Simulation summary

* H<sub>4</sub>FeO<sub>2</sub>Br<sub>2</sub> (C2/m): HSE06 calculated ε(lowest unoccupied) − ε(highest occupied) 3.341 eV, largest on-site spin moment 3.554 μB
* cubic Hf<sub>3</sub>N<sub>4</sub> (I-43d), Mn<sub>Hf</sub>, 8.33% Mn: AM05+U+SOC (remark: doubtful: the moment doesn't fit the electron count, so bands are partly filled on this k-mesh) calculated ε(lowest unoccupied) − ε(highest occupied) 0.000 eV
* ordered In<sub>0.625</sub>Ga<sub>0.375</sub>Te<sub>0.25</sub>Se<sub>0.75</sub> (P3m1), As<sub>Te</sub> (next to 3 In), 1 in 6: r²SCAN+rVV10 calculated ε(lowest unoccupied) − ε(highest occupied) 0.000 eV
* LaCuO<sub>3</sub> (Ama2), Ca<sub>La</sub>, 1 in 8: DD-r²SCANH calculated ε(lowest unoccupied) − ε(highest occupied) 1.815 eV, net spin magnetic moment per cell 1 μB, largest on-site spin moment 0.459 μB
* chalcostibite CuSbS<sub>2</sub> (Pnma), Ti<sub>Cu</sub>, 25% Ti: r2SCAN calculated ε(lowest unoccupied) − ε(highest occupied) 0.000 eV
* Cu2HgSiSe2Te2 (Fmm2), Ga substituting for Hg, 1 in 4: MS-PBEl calculated ε(lowest unoccupied) − ε(highest occupied) 0.000 eV
* kesterite Cu<sub>2</sub>ZnSnSe<sub>4</sub>, Ge<sub>Cu</sub> (site 1 of 2), 1 in 8: optB88-vdW calculated ε(lowest unoccupied) − ε(highest occupied) 0.000 eV
* Cs2MnCl6 (Fm-3m), neutral Cl vacancy, 36-atom cell: DSH calculated ε(lowest unoccupied) − ε(highest occupied) 2.998 eV, net spin magnetic moment per cell 13 μB, largest on-site spin moment 4.122 μB